First-principles data

r²SCAN+D3(BJ) predicts that the Cl_Se defect (site 1 of 9) in Hf5Se9Te in P3m1 (1 out of 27) has a density of states within about 0.4 eV of the Fermi level of 0.217 states/eV per atom.
GGA-PBEsol predicts that the neutral Ca_Bi defect in Ca5Bi3O12 in P-62m (40-atom cell, μ_i = μ_i(pure element)) has a formation energy of -1.86 eV.
HSE predicts that a 2D sheet of Ge2Bi2Se5 in P-3m1 (2-layer) has a calculated band gap of 0.88 eV.
HISS+SOC predicts that a (100)-oriented surface of CaRhSiN in P4/nmm (slab thickness = 5.8 Å) (remark: doubtful: it includes the strain energy of another functional's geometry) has a surface energy of 1.58 J/m2.
GAM predicts that a (100)-oriented surface of Cd2HgTe3 in Pmn2_1 (slab thickness = 4.6 Å) has an ionization energy of 5.16 eV.
r²SCAN+D3(BJ) gives a (10-10)-oriented surface of AgSb3 in R-3m (slab thickness = 12.1 Å) (remark: doubtful: it includes the strain energy of another functional's geometry) a surface energy of 0.59 J/m2.
r²SCAN+rVV10 predicts that the (110) surface of NiAu4Cu5 in P4/mmm (7.9 Å film) has a work function of 5.00 eV.
LDA predicts that the Pb_Al defect in Sc6Al2N in Fm-3m (1 out of 8) has a density of states within about 0.4 eV of the Fermi level of 0.867 states/eV per atom.
r²SCAN gives the (100) surface of Sc2Pt2In in P4/mbm (11.3 Å film) a calculated band gap of 0.00 eV.
GGA-PBEsol gives the (100) surface of Ti5PtZn2 in I4/mmm (7.6 Å film) a work function of 4.06 eV.
PET-OMat-S (machine-learned potential) predicts that the neutral Ga_Al defect in GaAl4Sb5 in I-4 (30-atom cell, μ_i = μ_i(pure element)) has a formation energy of 0.02 eV.
TASK predicts that a (11-20)-oriented surface of TlCdSbCl6 in P312 (slab thickness = 13.7 Å) has a calculated band gap of 4.26 eV.